Computed values

Formula, Case, Functional, Remark, Boron-11 quadrupole coupling constant (QCC) [MHz], Asymmetry parameter of the electric-field-gradient (EFG) tensor, Integrated spin magnetization in the atom's Voronoi volume [electrons], Atomic s spin population ρ_s (PAW sphere) [electrons], Spin-up minus spin-down p occupation in the atom's PAW sphere [electrons]
cubic boron nitride, "H(i)-H(i) complex, charge +1, spin 1/2, about C3v symmetry, nucleus: B with 4 N at 1.51 to 1.61 Å and 1 H at 1.57 Å, 1.57 Å from the atom with the most spin, mean of 3 alike", HSE06, this charge is never the stable one, -0.71, 0.01, 0.007, 0.005, -0.007